crystal; symmetry; case; method; remark; result
hafnium silicon selenide; #129; +1% equibiaxial strain in (100); PBEsol; -; "energy relative to the unstrained cell 2.105 meV/atom; mean in-plane stress, positive in tension 2.164 GPa"
Cu₂CrSe₄; #121; uniaxially strained by +2% along [001], zero transverse strain; r2SCAN+rVV10; -; "energy relative to the unstrained cell 0.754 meV/atom; uniaxial stress, positive in tension 0.611 GPa"
LiNbIrAl; #111; +1.6% equibiaxial strain in (100); PET-MAD-S 1.6 (machine-learned potential); -; "energy relative to the unstrained cell 3.321 meV/atom; mean in-plane stress, positive in tension 2.322 GPa"
HfZrSn₂S₈; #10; +4.5% [100]/[010] shear strain; PET-OMat-S+D3(BJ) (machine-learned potential); -; "energy relative to the unstrained cell 5.462 meV/atom; shear stress 1.761 GPa"
MgZn₂O₃; #119; +2% (110) biaxial strain, out-of-plane dimension fixed; PET-OMat-S (machine-learned potential); -; "energy relative to the unstrained cell 7.769 meV/atom; mean in-plane stress, positive in tension 4.815 GPa"
Hf₃Ru₄Zn; #166; +2% equibiaxial strain in (0001); SevenNet-0 (machine-learned potential); -; "energy relative to the unstrained cell 7.189 meV/atom; mean in-plane stress, positive in tension 3.685 GPa"
Cu₂GaAlSe₄; #39; +1.2% equibiaxial strain in (001); SG4; -; "energy relative to the unstrained cell 1.362 meV/atom; mean in-plane stress, positive in tension 0.879 GPa"
fct CoPt; -; -0.75% equibiaxial strain in (001); MEAM (force field); -; "energy relative to the unstrained cell 1.506 meV/atom; mean in-plane stress, positive in tension -2.411 GPa"
GST124; #166; +3% equibiaxial strain in (0001); PET-OMat-S (machine-learned potential); -; "energy relative to the unstrained cell 6.278 meV/atom; mean in-plane stress, positive in tension 1.107 GPa"
LaAu2CdGa2; P-3m1; +1.5% uniaxial strain along [0001]; r²SCAN; doubtful; energy relative to the unstrained cell 0.675 meV/atom
TiNbCu4Al2; P4/mmm; +2% biaxial strain in the (001) plane; PBEsol; doubtful; energy relative to the unstrained cell 3.455 meV/atom
Ca₂CdPBi; #36; uniaxially strained by -2.25% along [100], zero transverse strain; r²SCAN; -; "energy relative to the unstrained cell 4.871 meV/atom; uniaxial stress, positive in tension -2.447 GPa"
CaCoS₂O₈; #12; uniaxially strained by +1% along [100]; MACE-MPA-0 (machine-learned potential); -; "energy relative to the unstrained cell 0.296 meV/atom; uniaxial stress, positive in tension 0.737 GPa"
Cu₂ZnGaTe₄; #82; uniaxially strained by +1% along [100], zero transverse strain; SevenNet-l3i5 (machine-learned potential); -; "energy relative to the unstrained cell 0.638 meV/atom; uniaxial stress, positive in tension 0.726 GPa"
Sn₄GeSiC₂; #6; uniaxially strained by +3% along [100]; SevenNet-l3i5 (machine-learned potential); -; "energy relative to the unstrained cell 3.429 meV/atom; uniaxial stress, positive in tension 1.550 GPa"
NbPt3; Pmmn; +0.5% biaxial strain in the (001) plane; PET-OMAD-S (machine-learned potential); -; "energy relative to the unstrained cell 0.995 meV/atom; mean in-plane stress, positive in tension 2.058 GPa"
FeRh₃Al₂; #123; -1.6% equibiaxial strain in (001); LDA; -; "energy relative to the unstrained cell 5.712 meV/atom; mean in-plane stress, positive in tension -4.366 GPa"
Co3RuNi4Si4; P-1; -1% biaxial strain in the (100) plane; MACE-MPA-0 (machine-learned potential); -; "energy relative to the unstrained cell 2.194 meV/atom; mean in-plane stress, positive in tension -3.134 GPa"
UPSe; #129; uniaxially strained by +2.4% along [001]; HSE06; doubtful; "energy relative to the unstrained cell 24.56 meV/atom; uniaxial stress, positive in tension -1.897 GPa"
Y2C3N6; C2/m; -2.4% biaxial strain in the (001) plane; PET-OMat-S (machine-learned potential); -; "energy relative to the unstrained cell 7.532 meV/atom; mean in-plane stress, positive in tension -4.042 GPa"
y-yttrium disilicate; -; +1% (010) biaxial strain, out-of-plane dimension fixed; PBEsol; -; "energy relative to the unstrained cell 1.561 meV/atom; mean in-plane stress, positive in tension 2.341 GPa"
stannite copper zinc germanium selenide; -; +1.5% equibiaxial strain in (110); r²SCAN; -; "energy relative to the unstrained cell 3.759 meV/atom; mean in-plane stress, positive in tension 1.813 GPa"
ζ-FeZn₁₃; -; +2.4% (001) biaxial strain, out-of-plane dimension fixed; PET-OMat-S (machine-learned potential); -; "energy relative to the unstrained cell 8.981 meV/atom; mean in-plane stress, positive in tension 3.812 GPa"
HfPd₈; #139; uniaxially strained by +3% along [001]; GFN1-xTB (tight binding); -; "energy relative to the unstrained cell 3.453 meV/atom; uniaxial stress, positive in tension 2.298 GPa"